Computed values

Compound & Space group & System & Method & Defect formation energy [eV] \\
\hline
SrAg2Zn & R-3m & neutral Zn vacancy, 32-atom cell, from the pure elements & SevenNet-0 (machine-learned potential) & 0.86 \\